DFT results

Calculations on CaIrS2O in Cmcm with DFT-PBE yield an energy of mixing from CaIrO3 and CaIrS3 in the Cmcm structure of 70.47 meV/atom.